| formula | case | theory | remark | result |
|---|---|---|---|---|
| amorphous Al2O3 with 7.2 OH/nm² | reaction O-H* + MoCl5 → O-MoCl4* + HCl at a full inhibitor layer of trimethoxy(phenyl)silane (bound by SiPh(OMe)3 + H* → SiC8H11O2* + CH4O; 1.8 per nm²), less one molecule per cell,, slab cell with a surface area of 1.11 nm² | optB88-vdW//r²SCAN+rVV10 | not checked against measurements; one patch of a glass that a learned potential made; the slab has a lower form | saddle-point energy relative to the isolated reactants -1.07 eV; activation barrier from the adsorbed state 0.65 eV; change in transition-state energy due to the inhibitor (inhibited − uninhibited, most favorable site on each) 0.16 eV; energy of the adsorbed products relative to the separated reactants -1.88 eV; reaction energy from the separated reactants to the separated products -1.54 eV |
| Cu(111) (clean surface) | reaction HfCl4 → HfCl3* + Cl* at a full inhibitor layer of FC6H4NH2 (bound by FC6H4NH2 → C6H5NF* + ½ H2; 5.4 per nm²), less one molecule per cell,, slab cell with a surface area of 1.48 nm² | rev-vdW-DF2//r²SCAN+rVV10 | not checked against measurements; the inhibitors move aside, over an unknown barrier; the top may be a constrained point on the way into the layer | saddle-point energy relative to the isolated reactants 0.73 eV; activation barrier from the adsorbed state 1.08 eV; change in transition-state energy due to the inhibitor (inhibited − uninhibited, most favorable site on each) 1.37 eV |
| Mo(110) (clean surface) | reaction Ta(NtBu)(NMe2)3 → Ta(NtBu)(NMe2)2* + NMe2* (Ta(NtBu)(NMe2)3 = (tert-butylimido)tris(dimethylamido)tantalum) at a full inhibitor layer of (dimethylamino)trimethylsilane (bound by SiMe3(NMe2) → SiC5H14N* + ½ H2; 2.0 per nm²), slab cell with a surface area of 1.54 nm² | rev-vdW-DF2//r²SCAN+rVV10 | not checked against measurements; from a constrained structure, not a true saddle; the inhibitors move aside, over an unknown barrier | saddle-point energy relative to the isolated reactants 1.45 eV; activation barrier from the adsorbed state 1.97 eV; change in transition-state energy due to the inhibitor (inhibited − uninhibited, most favorable site on each) 4.85 eV |
| dehydrated amorphous SiO2 with 1.4 free OH groups per nm² and strained, exposed Si atoms | reaction [C4H9S]* + Ru(EtCp)2 → EtCp* + [C4H9S]Ru(EtCp) (Ru(EtCp)2 = bis(ethylcyclopentadienyl)ruthenium) at a full inhibitor layer of butanethiol (bound by BuSH → C4H9S* + H*; 0.7 per nm²), slab cell with a surface area of 1.45 nm² | optB88-vdW//r²SCAN+rVV10 | not checked against measurements; from a constrained structure, not a true saddle; one patch of a glass that a learned potential made; the slab has a lower form | saddle-point energy relative to the isolated reactants 1.76 eV; activation barrier from the adsorbed state 2.90 eV |
| bare W(110) | reaction ZrCp(NMe2)3 → Zr(C5H5)(NMe2)2* + NMe2* (ZrCp(NMe2)3 = (cyclopentadienyl)tris(dimethylamido)zirconium) at a full inhibitor layer of butanethiol (bound by BuSH → C4H9S* + ½ H2; 6.1 per nm²), less one molecule per cell,, 1.48 nm² cell | optB88-vdW//r²SCAN+rVV10 | not checked against measurements; a surface atom is drawn up, over an unknown barrier; from a constrained structure, not a true saddle; the reference layer relaxed to a lower form | saddle-point energy relative to the isolated reactants 5.67 eV; activation barrier from the adsorbed state 6.51 eV; change in transition-state energy due to the inhibitor (inhibited − uninhibited, most favorable site on each) 8.23 eV |
| (0001) surface of wurtzite CoO bearing 5.7 bridging OH groups per square nanometre, representing cobalt native oxide | reaction O-H* + Ru(tmm)(CO)3 → O-Ru(CO)3(tmm·H)* (Ru(tmm)(CO)3 = tricarbonyl(trimethylenemethane)ruthenium) at a full inhibitor layer of aniline (bound by aniline + OH* → C6H6N* + H2O; 3.6 per nm²), slab cell with a surface area of 1.40 nm² | HSE06-D3(BJ)//r²SCAN+rVV10 | not checked against measurements; from a constrained structure, not a true saddle; the true top may be higher | saddle-point energy relative to the isolated reactants 2.51 eV; activation barrier from the adsorbed state 3.20 eV; change in transition-state energy due to the inhibitor (inhibited − uninhibited, most favorable site on each) 2.14 eV |
| Ru(0001) (clean surface) | reaction [C3H4F3S]* + HfCl4 → Cl* + [C3H4F3S]HfCl3 at a full inhibitor layer of CF3C2H4SH (bound by CF3C2H4SH → C3H4SF3* + ½ H2; 5.7 per nm²), slab cell with a surface area of 1.57 nm² | rev-vdW-DF2//r²SCAN+rVV10 | not checked against measurements; an inhibitor lifts off the surface, over an unknown barrier; from a constrained structure, not a true saddle; includes a rearrangement of the surface; the top may be a constrained point on the way into the layer | saddle-point energy relative to the isolated reactants 2.30 eV |
| TiN(100) (clean surface) | reaction [C6H6O3P]* + Ru(tmm)(CO)3 → [C6H6O3P]Ru(tmm)(CO)2* + CO (Ru(tmm)(CO)3 = tricarbonyl(trimethylenemethane)ruthenium) at a full inhibitor layer of phenylphosphonic acid (bound by PhPO3H2 → PC6H6O3* + ½ H2; 4.5 per nm²), less one molecule per cell,, slab cell with a surface area of 1.78 nm² | rev-vdW-DF2//r²SCAN+rVV10 | not checked against measurements; a higher saddle may lie on the way | saddle-point energy relative to the isolated reactants 2.62 eV; activation barrier from the adsorbed state 3.10 eV |
| amorphous HfO2 with 6.7 OH/nm² | reaction O-H* + Hf(NMe2)4 → O-Hf(NMe2)3* + HNMe2 (Hf(NMe2)4 = tetrakis(dimethylamido)hafnium) at a full inhibitor layer of pinacolborane (bound by HBpin + H* → BC6H12O2* + H2; 3.3 per nm²), slab cell with a surface area of 1.19 nm² | ωB97M-V//r²SCAN+rVV10 | not checked against measurements; from a constrained structure, not a true saddle; one patch of a glass that a learned potential made | saddle-point energy relative to the isolated reactants 5.31 eV; activation barrier from the adsorbed state 6.07 eV; change in transition-state energy due to the inhibitor (inhibited − uninhibited, most favorable site on each) 7.44 eV |
| a-Si3N4 slab terminated by NH2 (4.3 nm⁻²) and NH (4.3 nm⁻²) | reaction [C8H17O3P]H* + HfCp(NMe2)3 → [C8H17O3P]Hf(C5H5)(NMe2)2* + HNMe2 (HfCp(NMe2)3 = (cyclopentadienyl)tris(dimethylamido)hafnium) at a full inhibitor layer of octylphosphonic acid (bound by OctPO3H2 + NH2* → PC8H18O3* + NH3; 4.3 per nm²), slab cell with a surface area of 1.16 nm² | ωB97M-V//r²SCAN+rVV10 | not checked against measurements; from a constrained structure, not a true saddle; its edge-sharing tetrahedra may be unusually reactive; one patch of a glass that a learned potential made; the slab has a lower form | saddle-point energy relative to the isolated reactants 4.49 eV; activation barrier from the adsorbed state 5.20 eV |
| Co(0001) (clean surface) | reaction Hf(NMe2)4 → Hf(NMe2)3* + NMe2* (Hf(NMe2)4 = tetrakis(dimethylamido)hafnium) at a full inhibitor layer of butylphosphonic acid (bound by BuPO3H2 → PC4H10O3* + ½ H2; 5.4 per nm²), slab cell with a surface area of 1.47 nm² | rev-vdW-DF2//r²SCAN+rVV10 | not checked against measurements; a surface atom is drawn up, over an unknown barrier; the top may be a constrained point on the way into the layer | saddle-point energy relative to the isolated reactants 4.69 eV |
| distorted bare cubic TaN(100) surface | reaction Hf(NMe2)4 → Hf(NMe2)3* + NMe2* (Hf(NMe2)4 = tetrakis(dimethylamido)hafnium) at a full inhibitor layer of aniline (bound by aniline → C6H6N* + ½ H2; 3.9 per nm²), less one molecule per cell,, slab cell with a surface area of 1.54 nm² | optB88-vdW//r²SCAN+rVV10 | not checked against measurements; a structure isn't fully relaxed; from a constrained structure, not a true saddle; its electronic state is in doubt; the ideal slab's distortion is peculiar to this cell; the true top may be higher | saddle-point energy relative to the isolated reactants 1.98 eV; activation barrier from the adsorbed state 3.23 eV; change in transition-state energy due to the inhibitor (inhibited − uninhibited, most favorable site on each) 4.82 eV |